compound & space group & case & theory & remark & result \\
\hline
S3 Se1 Te3 Y4 & C2 & - & DFT (LDA) & - & mean atomic volume 26.3 Å^3/atom \\
La1 P2 Zn2 & I4/mmm & - & DFT (PBEsol) & - & C33 143.5 GPa; C44 30.58 GPa; intraband plasma frequency ω$_{p}$ (isotropic average) 3.655 eV; ab-plane unscreened plasma frequency 3.373 eV; free-carrier plasma energy in the c direction 4.161 eV; direction-averaged ρλ 21.51 10⁻¹⁶ Ω m² \\
Bi3 In4 N1 & P$\bar{4}$3m & - & hybrid DFT (HSE06) & - & density of states N(E) averaged over approximately E$_{F}$ ± 0.4 eV 0.397 states/eV per atom \\
TlSe-type InGaTe2 & I4/mcm & - & DFT (LDA) & without LO-TO splitting & top zone-centre optical mode 223 cm⁻¹ \\
Bi2 Ca1 Hf1 O6 & R3 & 6 GPa & HSE06+BSE & - & real part of the complex refractive index at 589 nm with excitonic effects 2.584 \\
PdSbAs & Pmn21 & - & DFT (PBEsol) & - & density of states N(E) averaged over approximately E$_{F}$ ± 0.2 eV 0.419 states/eV per atom; arithmetic mean of the Voigt and Reuss shear moduli 35.01 GPa; Hill-averaged Young's modulus 94.89 GPa; Poisson's ratio (Hill) 0.355; v$_{L}$ (polycrystal) 4.402 km/s; isotropic aggregate V$_{S}$ 2.086 km/s \\
wurtzite BP & - & under uniaxial strain of +0.8% in the [0001] direction & DFT (LDA) & - & energy relative to the unstrained structure 0.875 meV atom⁻¹; axial stress under uniaxial loading (tensile positive) 3.752 GPa \\
B1 Ni1 Rh2 Sc1 & P4/mmm & biaxial ε$_{∥}$ = +1.5%, (110) plane & MACE-MPA-0 (machine-learned potential) & - & mean atomic volume 13.5 Å^3/atom \\